Computed values

With r2SCAN+rVV10 on r2SCAN geometries, we obtain for the recoil ejection of NH3 from the surface of aminated monoclinic HfO2(001), with 3.8 bridging NH2 and 3.8 bridging OH per nm², then modified (added HF: 5.7 per nm²) (kick along the outward normal to the group NH3 as a whole, which has no covalent bonds to the surface and whose N lies 0.73 Å below the highest atom, 1.06 nm² cell at 0 K) (remark: not checked against measurements) an unrelaxed binding energy of NH3 (cost of removal as a neutral unit, all atoms fixed) of 0.80 eV.
Calculations on an O atom (bonded to 3 Hf at 2.07 to 2.16 Å; 4.0 Å from the defect's centre; 4.4 Å into the monoclinic HfO2(010) from the electrode's outer plane) at C on O's site (1.4 Å outside the electrode's outer plane) in a stack of monoclinic HfO2(010) between tungsten(110) electrodes with r2SCAN (remark: one small model of the interface; atoms move off their sites) yield a Bader atomic charge Q_B(O) in the electronic ground state of -1.35 e and an on-site electron population difference, core-hole state minus ground state, in bands within ~1 eV of E_F of 0.00.